Computed values

Q: What does r²SCAN give for Ta at the Σ9 (221)[1-10] symmetric tilt grain boundary in fcc Rh (substituting for Rh 3.6 Å from the boundary plane, one solute atom per 0.87 nm²) (remark: this method missed its lab check)?
A: The solute segregation energy, referenced to a substitutional site in bulk Rh (negative values favour segregation) is -0.21 eV.

Task: estimate the RPBE result for phosphorus at the coincidence-lattice interface between the (111) face of Rh and the (001) face of TiN (one solute atom per 1.00 nm², matched at 16:11 surface cells, rotated by 4.3°, TiN strained by 2.4% and -0.8%) (remark: not checked against measurements; an idealized interface, with no sites tried inside the TiN).
Answer: minimum segregation energy over all sites, relative to a substitutional site in bulk Rh (negative if bound) -1.01 eV